DFT results

| Crystal | Symmetry | Case | Method | Remark | Result |
|---|---|---|---|---|---|
| trigonal CoCuSnBi | P3m1 | - | DFT-PBEsol | - | density of states within about 0.4 eV of the Fermi level 0.637 states/eV per atom |
| cubic ZrRuSb | F-43m | (110) surface plane, thickness t = 19.9 Å | PET-OMat-S (machine-learned potential) | - | surface energy 1.2 J/m² |
| Mn3Fe | - | (0001) slab, t_film ≈ 12 Å, surface ∥ parent {0001}_hex, Ni replacing the outermost Fe | DFT-HSE06 | - | density of states within about 0.2 eV of the Fermi level 0.749 states/eV per atom |
| rhombohedral MgZr2N | R3m | (11-20) surface plane, thickness t = 4.9 Å | DFT-PBEsol | - | density of states within about 0.2 eV of the Fermi level 0.990 states/eV per atom |
| orthorhombic MgLa2Zn3Ga4 | C222 | Sn_Ga center (site 2 of 3), substitution level 1/12 | DFT-r2SCAN | - | lattice constant a 6.157 Å; lattice constant b 6.169 Å; lattice constant c 10.82 Å; mean distance from the doped site to its 4 nearest neighbours 2.704 Å; change in volume per atom 1.431 % |
| monoclinic Ga5AlP4As2 | Pm | Si_P center (site 1 of 4), substitution level 1/8 | DFT-r2SCAN | - | substitution energy 1.9 eV |
| Co4Cu | R-3m | - | SevenNet-0 (machine-learned potential) | without LO-TO splitting | highest zone-center phonon frequency 270 cm⁻¹ |
| Co2Ag2Cu | - | (001) slab, thickness t ≈ 11 Å (ordered-cell indices), Ru substitution at the outermost Ag sites | DFT-PBEsol | - | work function 5.1 eV |
| CaY3Si8 | P-4m2 | - | DFT-PBEsol | - | density of states within about 0.4 eV of the Fermi level 0.401 states/eV per atom |
| orthorhombic LiH2OCl | Pmma | Se_Cl center, substitution level 1/8 | PET-OMat-S (machine-learned potential) | - | substitution energy 3.2 eV |
| Pt2SSe3 | - | Sb_Se center (site 5 of 6) in a sheet, 16.7% Sb-doped | DFT-PBEsol | doubtful | work function 5.7 eV |
| tetragonal Sc2Mn2CSi2 | I4/mmm | (100) surface plane, thickness t = 9.4 Å | DFT-HSE06 | - | density of states within about 0.2 eV of the Fermi level 0.296 states/eV per atom; spin polarisation near the Fermi level 26.36 %; largest spin moment on one atom 3.342 μB |
| RbKAu2S2 | Amm2 | - | DFT-PBEsol | - | mean electronic relative permittivity 4.708; long-wavelength refractive index (mean over directions) 2.170 |
| hexagonal Ti2PtAl3 | P63/mmc | (10-10) surface plane, thickness t = 8.9 Å | DFT-HSE06 | - | calculated band gap 0.0 eV |
| orthorhombic InGaPAs | Pmm2 | N_P center (next to 2 Ga and 2 In), substitution level 1/8 | DFT-HSE06 | doubtful: it includes the strain energy of another functional's geometry | substitution energy 1.5 eV |
| orthorhombic Ba3Sr3Mg2 | Immm | (010) surface plane, thickness t = 8.9 Å | DFT-PBEsol | - | work function 2.6 eV |